C₄H₁₀N₃O₅P (P-1, No. 2) was studied in HSE06, where its theoretical Eg^dir equals 4.25 eV and its theoretical band gap including spin-orbit coupling equals 4.18 eV.
Within r2SCAN, La₄ScAg₃ (Pmmm, No. 47) is found to have an electron occupation of the 5d subshell per lanthanum atom of 2.4, a centre of gravity of the occupied La 5d states with respect to the Fermi energy of -1.42 eV, an electron occupation of the 4f subshell per lanthanum atom of 0.1, a centre of gravity of the occupied La 4f states with respect to the Fermi energy of -1.26 eV, an electron occupation of the 3d subshell per scandium atom of 1.6 and a centre of gravity of the occupied Sc 3d states with respect to the Fermi energy of -0.82 eV.